DFT results

Within PBEsol, a sheet of MoS3 (+0.5% biaxial strain in its plane) is found to have a valence band maximum below the vacuum level of 6.10 eV.
A sheet of Sc2SeTe2 was studied in HSE06, where its valence band maximum below the vacuum level equals 5.70 eV.
Within PBE, a sheet of InGaTe2 is found to have a valence band maximum below the vacuum level of 5.34 eV.
Within r2SCAN, a sheet of ScTeCl (uniaxial Δa/a0 = -2%, with a the shortest lattice vector) is found to have a valence band maximum below the vacuum level of 7.28 eV.